DFT results

PdHf7O16 (space group Cc), (221) surface; r²SCAN (remark: may be polar); surface energy 1.37 J/m²
Mg16Se13S3 (space group P63/mmc), (11-20) surface; r²SCAN; surface energy 0.69 J/m²
chalcopyrite magnesium germanium phosphide(103) slab; r²SCAN; surface energy 0.89 J/m²
triclinic Bi₂B₃Br₃(113) slab (space group P1, No. 1); r2SCAN+rVV10; surface energy 0.20 J/m²
CdZn2F6 (space group P42/mnm), (101) surface; r²SCAN; surface energy 0.58 J/m²
tetragonal Os₃Ga₂Ge₃(103) slab (space group P-4n2, No. 118); r²SCAN (remark: may be polar); surface energy 1.71 J/m²
cubic La₂FePd₆(110) slab (space group Fm-3m, No. 225); r²SCAN; surface energy 1.35 J/m²
tetragonal Ba₃O(CO₄) (space group I4/mcm, No. 140), (100) face; r²SCAN; surface energy 0.65 J/m²